First-principles data

| formula | symmetry | case | method | remark | average band velocity magnitude at EF [10⁵ m/s] |
|---|---|---|---|---|---|
| hafnium nitride (HfN) | P6₃/mmc | +0.8% [0001] uniaxial strain | r²SCAN | doubtful | 6.819 |